DFT results

Formula & System & Functional & Remark & Result \\
\hline
cyclo[C(CC)CHCHCHCHCH]* → cyclo[C(CC)CCHCHCHCH]* + H* on Mo(111) & - & optB88-vdW//rev-vdW-DF2 & the same calculation in rev-vdW-DF2 missed its lab check & barrier height from the adsorbed reactant to the transition state 0.72 eV \\
reaction Ru(C6H6)(chd)* → Ru(cyclo[CH2CHCHCHCHCH])(C6H6)* + H* on Ru(0001) precovered with 5.0 O per nm² & 1.59 nm² cell, chd: 1,3-cyclohexadiene & r²SCAN+rVV10//rev-vdW-DF2 & the same calculation in rev-vdW-DF2 missed its lab check on clean surfaces' barriers & barrier height from the adsorbed reactant to the transition state 1.48 eV; ΔΔE_TS (covered − clean, each vs. gas phase) 0.28 eV \\
on Rh(111), the step Rh(CH$_3$NC(CH$_3$)NCH$_2$)(a) → Rh(a) + CH$_3$NC(CH$_3$)NCH$_2$(a) & - & RPBE//rev-vdW-DF2 & - & barrier height from the adsorbed reactant to the transition state 0.26 eV \\